According to r2SCAN, orthorhombic NaAlSeS [I2$_{1}$2$_{1}$2$_{1}$] has an enthalpy of formation of -1.32 eV atom⁻¹.
At the r2SCAN+U level, trigonal BaSrCoF$_{6}$ [P-31c] shows a bulk modulus of 54 GPa.